aqueous [Ru(CH2N5)(H2O)5]⁺, octahedral, singlet, ligand bound by 1 ring N; ligand, in any protonation state: 5-aminotetrazolate
functional: ωB97M-V/SMD//B3LYP-D4 with no outer waters
Wiberg index of the bond between ruthenium and the ligand's endocyclic nitrogen: 0.51
lowest Ru–OH2 Wiberg bond index: 0.22
maximum Ru–OH₂ Wiberg bond index: 0.29